Q: What does r2SCAN give for IrPdO2 (R-3m) (remark: doubtful: two programs disagree under PBEsol)?
A: The mean distance from the Ir site to its 6 nearest neighbours is 2.042 Å.

Q: What does r2SCAN+D3(BJ) give for monoclinic IrClBr3 (Cc, No. 9)?
A: The mean distance from the Ir site to its 6 nearest neighbours is 2.451 Å.